Computed values

crystal & space group & case & functional & remark & surface energy γ [J/m^2] \\
\hline
GdIn6GaSe20 & P21 & (001) surface & r2SCAN & - & 0.1 \\
BiNb$_{2}$SbO$_{8}$(11$\bar{1}$) & P2$_{1}$ & - & r2SCAN & - & 0.7 \\
Ho$_{3}$Er$_{3}$Ta$_{4}$B$_{20}$(111) & Cmmm & - & r2SCAN+rVV10 & - & 2.8 \\
Fe2VAl & Fm-3m & (110) surface, no spin & r2SCAN & - & 3.3 \\
Pd$_{3}$B$_{2}$(11$\bar{2}$3) & R$\bar{3}$c & - & r2SCAN & - & 1.4 \\
CoNi$_{7}$Si$_{8}$(100) & P$\bar{1}$ & non-spin-polarized & r2SCAN & - & 2.0 \\
Ca2MgSn3Te6 & P-3m1 & (01-13) surface & r2SCAN+rVV10 & - & 0.4 \\
Mg2Nb5Ir5Zn3Sb2 & Imm2 & (011) surface & r2SCAN & may be polar & 1.8 \\
Ti$_{2}$RuIr$_{2}$GeSi(012) & I2$_{1}$2$_{1}$2$_{1}$ & - & r2SCAN & - & 2.1 \\
Sm$_{2}$ReBC(011) & Pnma & - & r2SCAN & - & 1.4 \\
ScCoRhGa & F-43m & (111) surface & r2SCAN & - & 1.8 \\
Li$_{2}$CuSbS$_{4}$(213) & I$\bar{4}$2m & - & r2SCAN & may be polar & 0.5 \\